crystal, symmetry, functional, result
LiInSi2O6, C222, sX-LDA, calculated Eg (direct) 5.268 eV
SrRh4P3, P4/mmm, DFT-LDA, calculated band gap 0.00 eV